formula	symmetry	functional	result
Mo6SrTe8	R-3	r2SCAN+rVV10	Re(ε) at 633 nm 18; imaginary permittivity ε″ at 633 nm 8.4
Cs4FeSe4	P4_2/nmc	r2SCAN+rVV10	effective density of states at the valence band edge at 300 K 2.1e+20 per cm³; splitting between the top valence band and the next same-spin band 0.00 eV; energy separation between the spin-up and spin-down valence-band maxima 0.17 eV